Simulation summary

Task: estimate the transition-state theory on HSE06-D3(BJ)//r²SCAN+rVV10 result for the reaction O-GeF3* + H2O → O-GeF2(OH)* + HF (co-reactant's ligand exchange; following O-H* + GeF4 → O-GeF3* + HF; the grafted Ge is bonded to one O of the surface) on hydroxylated α-cristobalite SiO2(101) (single silanols, 4.9 OH/nm²) (1.63 nm² cell) (remark: r2SCAN+rVV10 missed its lab check on barriers; a higher saddle may lie on the way; the products lie above the transition state).
Answer: log10 of the first-order rate constant in s⁻¹ for barrier crossing from the adsorbed state at 300 °C 9.6 and log10 of the first-order rate constant in s⁻¹ for barrier crossing from the adsorbed state at 400 °C 9.9

Task: estimate the transition-state theory on HSE06-D3(BJ)//r²SCAN+rVV10 with a CCSD(T) cluster correction result for the etch step (*Si)2SiCl2 + Br(g) → (*Si)SiBrCl2 + *Si• (Br• breaking the Si-Si back bond; once the site has reacted with 1 Cl2) on Cl-terminated Si(100)-(2×1), one Cl per dimer atom (1.18 nm² cell) (remark: this method missed its lab check on barriers; includes the strain of a crowded layer; semilocal DFT tends to lower or remove radicals' barriers; the path was followed in a higher electronic state).
Answer: log10 of the first-order rate constant in s⁻¹ for reaction of the adsorbed reactant at 25 °C 6.9 and log10 of the first-order rate constant in s⁻¹ for reaction of the adsorbed reactant at 250 °C 9.1